compound, space group, system, method, result
Mg2AsI, R3m, -, DFT (PBEsol), volume per atom 31.2 Å3/atom
sodium metatantalate, Cmcm, -, DFT (PBE), lowest Γ-point phonon frequency excluding acoustic modes (imaginary reported as negative) 22.15 cm⁻¹; average ε_∞ 2.852; orientationally averaged refractive index in the long-wavelength limit 1.689
calcium carbonate, Pnma, "+1.6% biaxial strain in the (001) plane, other dimensions held", HSE06@PBE, calculated VBM–CBM gap 7.04 eV
Sc2YAs3, P4/mmm, -, HSE06 hybrid DFT, calculated VBM–CBM gap 0.00 eV